B2GP-PLYP-D3(BJ)//ωB97X-D3(BJ) predicts that the gas-phase dissociation BMe2F → BMeF + CH3 (remark: not checked against measurements) has a bond strength (BDE, 0 K) of 4.43 eV.